Simulation summary

With DFT (r2SCAN), we obtain for a (0001)-oriented surface of low quartz (silica) (12.7 Å film) a mean nearest-neighbour distance of 1.592 Å, a vertical distance between the film's topmost and bottommost nuclei of 11.85 Å and a minimum nearest-neighbour distance of 1.513 Å.
With DFT (PBE), we obtain for a (112̄0)-oriented surface of SiTiN₂ [R3̄m, rhombohedral] (6.9 Å film) a mean nearest-neighbour distance of 1.942 Å, a vertical distance between the film's topmost and bottommost nuclei of 5.693 Å and a minimum nearest-neighbour distance of 1.853 Å.
With PBE+D3(BJ), we obtain for a sheet of InGaSe2 [R3m] (3 layers) a mean nearest-neighbour distance of 2.571 Å, a geometric thickness (center to center of the outermost atoms) of 21.37 Å and an average layer spacing d_avg of 8.127 Å.
Calculations on a (0001)-oriented film of AuAg₃ (about 7 Å thick, with Pt for the outermost Ag) with DFT (PBE) yield a mean nearest-neighbour distance of 2.868 Å, a geometric thickness (center to center of the outermost atoms) of 4.811 Å and a distance from a substituted site to the nearest host atom in the film of 2.854 Å.
With DFT (PBE), we obtain for a (1 0 1)-oriented surface of CaFe₂P₂ [I4/mmm, tetragonal] (7.1 Å film) (remark: doubtful) a mean nearest-neighbour distance of 2.324 Å, a vertical distance between the film's topmost and bottommost nuclei of 6.135 Å and a minimum nearest-neighbour distance of 2.144 Å.
With DFT (PBE), we obtain for a (101̄0)-oriented surface of AgNiSn₂ [P3̄m1, trigonal] (7.2 Å film) a mean nearest-neighbour distance of 2.599 Å, a vertical distance between the film's topmost and bottommost nuclei of 5.564 Å and a minimum nearest-neighbour distance of 2.548 Å.
With DFT (PBE), we obtain for the (11-20) surface of Ti [P6/mmm] (11.4 Å film) a mean nearest-neighbour distance of 2.669 Å, a vertical distance between the film's topmost and bottommost nuclei of 9.054 Å and a minimum nearest-neighbour distance of 2.583 Å.
Calculations on a (112̄0)-oriented surface of GaAl₂P₃ [P3m1, trigonal] (5.8 Å film) with DFT (PBEsol) yield a mean nearest-neighbour distance of 2.339 Å, a vertical distance between the film's topmost and bottommost nuclei of 4.264 Å and a minimum nearest-neighbour distance of 2.318 Å.
Calculations on a (100)-oriented film of LiNiP (about 8 Å thick (on the ordered crystal's own axes), with Ag for the outermost Li) with DFT (PBE) yield a mean nearest-neighbour distance of 2.313 Å, a geometric thickness (center to center of the outermost atoms) of 5.957 Å and a distance from a substituted site to the nearest host atom in the film of 2.469 Å.
Calculations on the (110) surface of rock-salt TiC [Fm-3m] (4.6 Å film) with DFT (PBE) yield a mean nearest-neighbour distance of 2.128 Å, a vertical distance between the film's topmost and bottommost nuclei of 3.070 Å and a minimum nearest-neighbour distance of 2.088 Å.
With DFT (PBEsol), we obtain for a (100)-oriented film of protactinium diantimonide (about 9 Å thick, with Pb for the outermost Sb) a mean nearest-neighbour distance of 3.067 Å, a geometric thickness (center to center of the outermost atoms) of 6.974 Å and a distance from a substituted site to the nearest host atom in the film of 3.098 Å.
With DFT (PBEsol), we obtain for a (001)-oriented film of palladium (about 10 Å thick, with Co for the outermost Pd) a mean nearest-neighbour distance of 2.556 Å, a geometric thickness (center to center of the outermost atoms) of 7.197 Å and a distance from a substituted site to the nearest host atom in the film of 2.510 Å.
Calculations on a (101̄0)-oriented surface of wurtzite cadmium telluride (16.2 Å film) with DFT (PBE) yield a mean nearest-neighbour distance of 2.826 Å, a vertical distance between the film's topmost and bottommost nuclei of 13.99 Å and a minimum nearest-neighbour distance of 2.740 Å.
With DFT (PBEsol), we obtain for a (1 0 0)-oriented surface of PdNiSi₂ [Pmn2₁, orthorhombic] (10.2 Å film) a mean nearest-neighbour distance of 2.298 Å, a vertical distance between the film's topmost and bottommost nuclei of 8.398 Å and a minimum nearest-neighbour distance of 2.206 Å.
Calculations on a (100)-oriented film of ruthenium diboride (about 7 Å thick, with Ir for the outermost Ru) with DFT (PBEsol) yield a mean nearest-neighbour distance of 1.881 Å, a geometric thickness (center to center of the outermost atoms) of 5.697 Å and a distance from a substituted site to the nearest host atom in the film of 2.076 Å.
With DFT (PBEsol), we obtain for a (101) film of BaZn2As2 (about 8 Å thick (on the ordered crystal's own axes), with P for the outermost As) a mean nearest-neighbour distance of 2.573 Å, a geometric thickness (center to center of the outermost atoms) of 6.448 Å and a distance from a substituted site to the nearest host atom in the film of 2.340 Å.
Calculations on a (1 1 0)-oriented surface of RuNiAl₂ [P4/mmm, tetragonal] (8.4 Å film) with DFT (PBEsol) yield a mean nearest-neighbour distance of 2.479 Å, a vertical distance between the film's topmost and bottommost nuclei of 6.320 Å and a minimum nearest-neighbour distance of 2.414 Å.
With DFT (r2SCAN), we obtain for a (1 1 0)-oriented surface of Si₃C [Imm2, orthorhombic] (9.7 Å film) a mean nearest-neighbour distance of 1.876 Å, a vertical distance between the film's topmost and bottommost nuclei of 9.001 Å and a minimum nearest-neighbour distance of 1.777 Å.
Calculations on a (1 1 0)-oriented surface of GaAlN₂ [P4/mmm, tetragonal] (16.6 Å film) with DFT (PBEsol) yield a mean nearest-neighbour distance of 2.054 Å, a vertical distance between the film's topmost and bottommost nuclei of 14.63 Å and a minimum nearest-neighbour distance of 1.989 Å.
With DFT (PBEsol), we obtain for the (11-20) surface of KTiSe2 [R3m] (7.5 Å film) a mean nearest-neighbour distance of 2.635 Å, a vertical distance between the film's topmost and bottommost nuclei of 8.001 Å and a minimum nearest-neighbour distance of 2.401 Å.
Calculations on a (0 0 1)-oriented surface of PtNi₂ [Immm, orthorhombic] (3.9 Å film) with DFT (PBEsol) yield a mean nearest-neighbour distance of 2.415 Å, a vertical distance between the film's topmost and bottommost nuclei of 2.367 Å and a minimum nearest-neighbour distance of 2.367 Å.
With rev-vdW-DF2, we obtain for a two-dimensional crystal of FeCoSeTe [Pmm2, orthorhombic] (1 layer) a mean nearest-neighbour distance of 2.333 Å, a geometric thickness (center to center of the outermost atoms) of 2.963 Å, a unit-cell parameter a of 3.710 Å and a cell parameter along the b axis of 3.720 Å.
Calculations on a (0 0 1)-oriented surface of Hf₂Au [I4/mmm, tetragonal] (5.9 Å film) with DFT (PBE) yield a mean nearest-neighbour distance of 2.926 Å, a vertical distance between the film's topmost and bottommost nuclei of 3.629 Å and a minimum nearest-neighbour distance of 2.926 Å.
With DFT (PBE), we obtain for a (1 0 0)-oriented surface of TiMo [Cmmm, orthorhombic] (14.3 Å film) a mean nearest-neighbour distance of 2.637 Å, a vertical distance between the film's topmost and bottommost nuclei of 12.59 Å and a minimum nearest-neighbour distance of 2.577 Å.